Compound & Space group & System & expt. & Functional & Remark & Result \\
\hline
Ba₂MnReO₆ & Fm-3m, cubic & - & - & r2SCAN+U & - & density 7.42 g/cm^3; formation energy ΔEcp relative to the most competing phases -36 meV per atom; DOS at EF 0.33 per eV per atom \\
Hf₅TaFeIn & P4mm, tetragonal & - & - & r²SCAN & - & magnetic moment 0.06 μB/atom \\
CoMnRh2O6 & R3 & - & - & r2SCAN+U & - & E_form -1.30 eV atom⁻¹ \\
ε-FeO(OH) & Pmn21 & - & - & GGA-PBE & - & calculated lowest direct bandgap 0.50 eV \\
BaMnFeOSe₂ & P2₁/m, monoclinic & transition: Néel & - & PBE+U linear response, Monte Carlo & - & T_N (linear response) 186 K \\
CsTlSe & Pnma, orthorhombic & - & - & GGA-PBE & - & calculated band gap 1.58 eV \\
Zr₂MnH₆ & I4/mmm, tetragonal & - & - & r²SCAN & - & density 5.26 g/cm^3; cohesive energy (E_coh) 3.62 eV atom⁻¹; DOS at EF 0.163 per eV per atom \\
La₂MnPdO₆ & P2₁/c, monoclinic & - & - & GGA-PBE & - & magnetic moment 0.29 μB/atom \\
VAs2 & C2/m & - & - & r²SCAN & - & modulus of elasticity in shear 102 GPa; elastic modulus 242 GPa \\
Li₂MnTl & Fm-3m, cubic & - & - & r²SCAN & - & density 6.69 g/cm^3; cohesive energy (E_coh) 2.20 eV atom⁻¹; DOS at EF 0.215 per eV per atom \\
CuMoTe₂Cl & P-3m1, trigonal & - & - & r2SCAN+rVV10 & - & density 6.50 g/cm^3; formation energy ΔEcp relative to the most competing phases 92 meV per atom; cohesive energy (E_coh) 3.68 eV atom⁻¹ \\
Cu₂B₂CS₂ & I4/m, tetragonal & treated as non-magnetic & - & GGA-PBE & - & calculated band gap 0.67 eV \\
LaCuNb2O7 & P4/mmm & - & - & HSE & - & calculated lowest direct bandgap 2.37 eV \\
V₅SnB₂ & I4/mcm, tetragonal & - & - & GGA-PBE & - & modulus of elasticity in shear 110 GPa; elastic modulus 272 GPa \\
LaFeNi8Si4 & I4/mcm & - & - & r²SCAN & the magnetic order is undecided & maximum magnetic moment on an individual atom 2.21 Bohr magnetons; spontaneous magnetization 0.16 T; magnitude of the spin polarization at the Fermi level 8 %; energy change from FM to the most stable non-FM ordering 2.6 meV per magnetic atom \\
MgAlH4(BH4) & P2 & - & - & r2SCAN+rVV10 & - & magnetic moment 0.00 μB/atom \\
BaHf(BO₃)₂ & R-3m, rhombohedral & - & - & GGA-PBE & - & magnetic moment 0.00 μB/atom \\
Bi₂SeS₂ & R-3m, rhombohedral & - & - & r2SCAN+rVV10 & - & volume per atom 27.1 Å³ per atom \\
Cs₂LiAgTe₄ & I-4m2, tetragonal & - & - & r²SCAN & - & volume per atom 36.1 Å³ per atom \\
Al5CrO8(OH)2 & P1 & - & - & r2SCAN+U & - & B0 225 GPa \\
CsGaO2 & Ima2 & no spin & - & r2SCAN+U & - & E_form -2.06 eV atom⁻¹ \\
Cs₃CdBr₅ & I4/mcm, tetragonal & - & - & r2SCAN+rVV10 & - & calculated band gap 3.66 eV \\
PbSe & Cmcm, orthorhombic & - & PbSe (phase not stated): band gap = 0.27 eV (300 K, direct, at L point) & GGA-PBE & - & calculated band gap 0.85 eV \\
TlTaS₃ & Pnma, orthorhombic & - & - & GGA-PBE & - & density 6.52 g/cm^3; formation energy ΔEcp relative to the most competing phases 2 meV per atom; cohesive energy (E_coh) 4.67 eV atom⁻¹ \\
SrNiAl₄ & Cmcm, orthorhombic & - & - & r²SCAN & - & magnetic moment 0.00 μB/atom \\
MgBe₂P₂ & P-3m1, trigonal & - & - & DD-r2SCANH & - & calculated band gap 1.58 eV \\
W₂O₃Cl₄ & C2/m, monoclinic & - & - & r2SCAN+rVV10 & - & E_form -1.66 eV atom⁻¹ \\
K₂CoPdF₆ & P4/mmm, tetragonal & element: Pd & - & r2SCAN+U+V & - & average U value from linear response theory with r²SCAN 5.23 eV; mean linear-response V (metal–ligand, r2SCAN) 1.58 eV \\
RbAu₂ & P6/mmm, hexagonal & - & - & r²SCAN & - & E_form -0.24 eV atom⁻¹ \\
CsCo₂F₆ & Fd-3m, cubic & - & - & r²SCAN & - & magnetic moment 0.00 μB/atom \\
NaGdTi₂O₆ & Pmn2₁, orthorhombic & - & - & r2SCAN+U & the magnetic order is undecided & spontaneous magnetization 0.73 T; energy change from FM to the most stable non-FM ordering 0.0 meV per magnetic atom \\
Ag₃SbS₄ & R3c, rhombohedral & - & - & r²SCAN & - & calculated band gap 0.72 eV \\